At the v2-sregTM level, the Pt2Mg5Ba (010) surface (Immm) (8.2 Å thick) shows a calculated bandgap of 0.0 eV.
According to DFT-HSE06, Al4Ni3Ru2Ti (P4mm) has a calculated bandgap of 0.0 eV.
According to DFT-HSE06, the AgRbF2 (10-10) surface (R-3m) (3.5 Å thick) has a calculated bandgap of 3.5 eV.
At the DFT (LDA) level, the (11-20) surface of α-MoB2 (P6/mmm) (4.5 Å film) (remark: doubtful: it includes the strain energy of another functional's geometry) shows a specific surface energy of 2.9 J/m^2.
At the DFT-r2SCAN level, neutral H_{i} in Sn2RuZr6 (P-62m) (27-site supercell) shows a largest displacement of a host atom of 0.045 Å.
At the DFT (LDA) level, the (100) surface of CdGe2O5 (P-1) (9.7 Å film) shows an E_vac − E_CBM of 5.5 eV.
According to rVV10, CoSeBr (C2/m) (remark: doubtful: it relaxed to a cell whose proportions differ from the given one's by over 8%) has a mean atomic volume of 21 Å^3/atom.
At the DFT-HSE06 level, the (010) surface of PbSn5Se6 (C2/m) (6.3 Å film) shows a calculated bandgap of 0.0 eV.
According to DFT-r2SCAN, CrLi2Cl4 (C2/c) (remark: not the ground state) has a largest atomic spin magnetic moment of 3.596 μB.
At the DFT-PBEsol level, TaTi4Nb4 (Fmm2) shows a D(E) averaged from about 0.4 eV below to about 0.4 eV above EF of 1.565 states/eV per atom, a highest phonon frequency at q = 0 for the cell used in the calculation of 209.6 1/cm and an excess enthalpy over a mechanical mixture of Fmmm Ta5Nb4 and Fmmm Ti5Nb4 of 12.87 meV per atom.
According to SG4, a sheet of Bi2Sb4SeTe8 (C2/m) (1 layer) has an IP of 4.9 eV.
At the DFT-HSE06 level, the NiVSi (100) surface (Pnma) (5.9 Å thick) shows a calculated bandgap of 0.0 eV.
According to DFT-r2SCAN, Li_{Au} (site 1 of 4) in Sn6InCuAu4 (R3) (1 out of 8) has a D(E) averaged from about 0.4 eV below to about 0.4 eV above EF of 0.383 states/eV per atom.
According to PET-OMat-S (machine-learned potential), Ga_{Si} in ZrCaSi2O7 (C2) (1 out of 6) has a substitution energy E_sub of 4.8 eV.
According to GFN1-xTB (tight binding), a neutral O interstitial in SnSi7C2Ge6 (Imm2) (32-atom cell) has a D(E) averaged from about 0.4 eV below to about 0.4 eV above EF of 0.199 states/eV per atom.
According to PBEsol+DMFT, SrLaRu2Si2 (P4mm) has a largest paramagnetic-state d-shell local moment at long times of 0.064 μB and a largest equal-time local magnetic moment of any d shell of 1.420 μB.